With DFT (r2SCAN), we obtain for PtCuAl3 (space group P21/m) an interband contribution to ε<sub>2</sub> at 0.5 eV of 54, an interband contribution to ε<sub>2</sub> at 0.75 eV of 44, an interband contribution to ε<sub>2</sub> at 1 eV of 31, an interband contribution to ε<sub>2</sub> at 1.25 eV of 24, an interband contribution to ε<sub>2</sub> at 1.5 eV of 21 and an interband contribution to ε<sub>2</sub> at 2 eV of 13.
Calculations on the Rh-Ga compound Rh<sub>3</sub>Ga (space group Imm2) with DFT (r2SCAN) yield an average Bader charge of Rh of -0.21 e and an average Bader charge of Ga of 0.63 e.
With r2SCAN+rVV10, we obtain for MnTaS<sub>4</sub> (manganese tantalum sulfide) (space group P2/m) a Mn 3d partial density of states at the Fermi level per eV per Mn atom of 0.31, a Ta 5d partial density of states at the Fermi level per eV per Ta atom of 0.62 and a S 3p partial density of states at the Fermi level per eV per S atom of 0.17.
Calculations on BaCuSi<sub>2</sub>P<sub>3</sub> (space group P2<sub>1</sub>/m) with DFT (r2SCAN) yield an elastic tensor component C<sub>44</sub> of 19.7 GPa, an elastic tensor component C<sub>55</sub> of 31.4 GPa, an elastic tensor component C<sub>66</sub> of 36.5 GPa, an elastic tensor component C<sub>15</sub> of 7.6 GPa, an elastic tensor component C<sub>25</sub> of 4.0 GPa and an elastic tensor component C<sub>35</sub> of 2.7 GPa.
Calculations on KNF<sub>5</sub> (space group C2/m) with hybrid DFT (HSE06) yield a largest absolute integrated magnetization in any F atomic sphere of 0.49 μB.
With r2SCAN+rVV10, we obtain for the In-Bi compound InBi (space group P4/nmm) a density of states at the Fermi level of 0.23 per eV per atom.
Calculations on Y5Ga2Te (space group I4/mcm) with DFT (r2SCAN) yield an yttrium 4d occupation number per atom of 2.1, an E<sub>F</sub>-referenced center of mass of the occupied Y 4d partial DOS of -1.60 eV, a gallium 4s occupation number per atom of 1.1, an E<sub>F</sub>-referenced center of mass of the occupied Ga 4s partial DOS of -6.23 eV, a gallium 4p occupation number per atom of 2.5 and an E<sub>F</sub>-referenced center of mass of the occupied Ga 4p partial DOS of -1.63 eV.
Calculations on UNp2F11 (space group Ibam) with r2SCAN+U yield a uranium 6d occupation number per atom of 1.1, an E<sub>F</sub>-referenced center of mass of the occupied U 6d partial DOS of -6.72 eV, a uranium 5f occupation number per atom of 2.5, an E<sub>F</sub>-referenced center of mass of the occupied U 5f partial DOS of -2.23 eV, a neptunium 6d occupation number per atom of 1.0 and an E<sub>F</sub>-referenced center of mass of the occupied Np 6d partial DOS of -6.44 eV.